Computed values

Formula & Symmetry & System & Functional & Remark & Result \\
\hline
Sr₂YAsO₆ & R3̄ & V_O×, calculated in a cell of 30 atoms & HSE06 & - & theoretical largest E_g near the Fermi energy 3.666 eV; theoretical highest occupied to lowest unoccupied eigenvalue gap 3.666 eV \\
full-Heusler Co₂MnGa & - & Pb_Ga, 1-in-8 replacement & LDA & - & mean density of states in a window of roughly ±0.4 eV centred on E_F 0.677 states/eV per atom; degree of spin polarisation around E_F 59.43 %; largest on-site spin moment 2.687 Bohr magnetons \\
Sr₅CaO₆ & C2/m & - & PBEsol & without LO-TO splitting & maximum zone-center phonon frequency (no LO-TO splitting) 434 cm^-1 \\
Sr4Ca4SiGe3 & I4mm & - & PBEsol & - & K_0 34 GPa \\
Mg₃HfAu₄ & P4/mmm & - & PET-OMAD-S (machine-learned potential) & without LO-TO splitting & maximum zone-center phonon frequency (no LO-TO splitting) 268 cm^-1 \\
MnSnSe₄ & P2/m & 2D sheet, 3-layer-thick film & r²SCAN & doubtful & WF 5.85 eV \\
Mg₂ScPd₃ & P4/mmm & Pd_Mg×, calculated in a cell of 24 atoms & PBEsol & - & mean density of states in a window of roughly ±0.4 eV centred on E_F 0.435 states/eV per atom \\
Fe₇InN₂ & Fm3̄m & - & r²SCAN & - & mean density of states in a window of roughly ±0.4 eV centred on E_F 0.663 states/eV per atom; degree of spin polarisation around E_F -74.05 %; largest on-site spin moment 3.172 Bohr magnetons \\
Ti₄WCo₃ & P4/mmm & Hf_Ti (next to 4 Co, 6 Ti and 4 W), 1-in-16 replacement & r²SCAN & - & unit cell dimension a 3.046 angstrom; c 11.94 angstrom; average nearest-neighbor distance at the 14-coordinate dopant site 2.869 angstrom; change in cell volume per atom 1.194 % \\
Sc₂Pt₂Ga₃Al & Cm & (010) facet, d_slab = 6.3 Å & HSE06 & doubtful: it includes the strain energy of another functional's geometry & γ_surf 1.74 J/m^2 \\
CaAuInGa & C2/m & (100) facet, d_slab = 10.4 Å & LDA & - & WF 3.36 eV \\
SiSn & P3̄m1 & (101̄0) facet, hydrogen-terminated film, 14.7 Å thick & PBEsol & - & E_vac − E_CBM 3.84 eV \\